WO$_3$ (tungstia) (space group P-42$_1$m) was studied in MACE-MPA-0 (machine-learned potential), where its energy per atom referenced to the P4/ncc structure equals 0.060 meV per atom.